Crystal  Symmetry  System  Method  Remark  Result
Ag5Zr3  P4/mmm, no. 123  (110)-oriented surface, 9.4 Å film  HISS  doubtful: it includes the strain energy of another functional's geometry  surface energy γ 1.3 J m⁻²
tetragonal silver tantalate  -  (100)-oriented surface, 8.3 Å film  HSE06  -  theoretical direct gap Eg,dir 3.575 eV
AlPd2Pt  I4/mcm, no. 140  (101)-oriented surface, 8.9 Å film  r²SCAN  -  density of states within about 0.2 eV of the Fermi energy 0.558 states/eV per atom
Mo10B5C  P2, no. 3  close pair  HSE06  -  density of states within about 0.4 eV of the Fermi energy 0.431 states/eV per atom
ZnNiAs  P4/nmm, no. 129  (001)-oriented surface, 5.5 Å film  OFR2  -  work function φ 4.6 eV
θ-CuAl2  I4/mcm, no. 140  Mn-on-Cu substitution, 6.25% Mn  PBEsol+DMFT  -  max. long-lived d moment (PM state) 2.032 μB; max. instantaneous d moment 2.603 μB
Sn3TaS8  C2/m, no. 12  isolated sheet, 1 layer  rVV10  -  theoretical band gap 0.0 eV
SnInAg5  P4/mmm, no. 123  Ga-on-Sn substitution, 1 in 4  PBEsol  doubtful  substitution energy E_sub 0.1 eV
ZnAgYLa  P4mm, no. 99  Zr-on-Y substitution, 1 in 8  r2SCAN+SOC  doubtful: it includes the strain energy of another functional's geometry  substitution energy E_sub 0.8 eV
BaAgTeF  P4/nmm  Zn substituting for Ag, 1 in 8  PBEsol  -  substitution energy E_sub 1.1 eV
SnSSe  C2/c  sheet, 1 layer  r2SCAN+D3(BJ)  -  electron affinity χ 5.2 eV
Co4IrNb  F-43m, no. 216  neutral missing Ir atom, 24-atom cell  r²SCAN  -  mean radial shift ⟨Δr⟩ of the defect's first neighbours (negative if inward) 0.007 Å; largest displacement of a host atom 0.027 Å